Calculated properties

Formula & Space group & Theory & Distance to the next valence band [eV] \\
\hline
rhombohedral InSnBr$_{3}$ & R-3 & r2SCAN+rVV10 & 0.62 \\
rhombohedral TlPaSe$_{3}$ & R-3 & r2SCAN+rVV10 & 0.62 \\
cubic Rb$_{3}$P$_{6}$N$_{11}$ & P4$_{1}$32 & r2SCAN & 0.17 \\
Bi3Se2S2Cl & C2/m & r2SCAN+rVV10 & 0.79 \\
NaSc(BH4)4 & Cmcm & r2SCAN & 0.01 \\
monoclinic C$_{12}$H$_{16}$CdN$_{2}$O$_{8}$ & C2/m & r2SCAN+rVV10 & 0.03 \\
tetragonal LiV$_{3}$Co$_{4}$Sb$_{4}$ & I-42m & r2SCAN & 0.00 \\
rhombohedral Ba$_{8}$RhP$_{3}$Br$_{4}$ & R-3m & r2SCAN+rVV10 & 0.03 \\
monoclinic Li$_{2}$Cd$_{3}$Br$_{8}$ & C2/m & r2SCAN+rVV10 & 0.00 \\
orthorhombic Na$_{3}$BaSr$_{2}$BiSb$_{2}$ & Amm2 & r2SCAN+rVV10 & 0.07 \\
trigonal AgZnRhF$_{6}$ & P-31c & r2SCAN & 0.00 \\
KTlBr4 & Pnna & r2SCAN+rVV10 & 0.00 \\
orthorhombic (NH$_{4}$)$_{4}$(CO$_{3}$)(HCO$_{3}$)$_{2}$·H$_{2}$O & Fmm2 & r2SCAN+rVV10 & 0.19 \\
tetragonal Sr$_{2}$TeS & P4/mmm & r2SCAN+rVV10 & 0.00 \\
Li2SnBr4 & C2/m & r2SCAN+rVV10 & 1.24 \\
monoclinic K$_{2}$LiNbO$_{4}$ & C2/m & r2SCAN & 0.00 \\
monoclinic C$_{17}$H$_{19}$NO$_{2}$ & P2$_{1}$ & r2SCAN+rVV10 & 0.00 \\
monoclinic CsCaCuH$_{4}$ & P2$_{1}$/m & r2SCAN & 0.14 \\
tetragonal AcTaS$_{4}$ & I4$_{1}$/amd & r2SCAN+rVV10 & 0.15 \\
Fr2Bi2O5 & P1 & r2SCAN & 0.46 \\
monoclinic KTlAgCl$_{3}$ & P2$_{1}$/m & r2SCAN+rVV10 & 0.14 \\
orthorhombic MgZnSe$_{2}$ & Pmc2$_{1}$ & r2SCAN+rVV10 & 0.00 \\
monoclinic RbNa$_{3}$Cu$_{2}$P$_{2}$ & Pm & r2SCAN & 0.00 \\
monoclinic CaBiO$_{3}$ & P2$_{1}$/c & r2SCAN & 0.00 \\